First-principles data

Q: What does r2SCAN meta-GGA give for AuP (space group Imma)?
A: The calculated spin-orbit-corrected direct band-gap energy is 0.81 eV.

Q: What does r2SCAN meta-GGA give for monoclinic LaY2NpO8 (space group P2/m)?
A: The calculated spin-orbit-corrected direct band-gap energy is 0.43 eV.

Q: What does r2SCAN meta-GGA give for tetragonal Rb2Au(HF2)F4 (space group I4/mmm)?
A: The calculated spin-orbit-corrected direct band-gap energy is 2.54 eV.

Task: estimate the r2SCAN+rVV10 result for monoclinic Cu2HgI2Cl2 (space group P2).
Answer: calculated spin-orbit-corrected direct band-gap energy 0.47 eV

Q: What does r2SCAN meta-GGA give for rhombohedral MgSc2HfO6 (space group R3)?
A: The calculated spin-orbit-corrected direct band-gap energy is 5.14 eV.

Task: estimate the r2SCAN+rVV10 result for triclinic AuNbF10 (space group P-1).
Answer: calculated spin-orbit-corrected direct band-gap energy 2.30 eV

Q: What does r2SCAN+rVV10 give for monoclinic LiTl2GaI4 (space group P2/m)?
A: The calculated spin-orbit-corrected direct band-gap energy is 1.50 eV.

Task: estimate the r2SCAN+rVV10 result for Na2TlGa3I6 (space group C2/m).
Answer: calculated spin-orbit-corrected direct band-gap energy 2.04 eV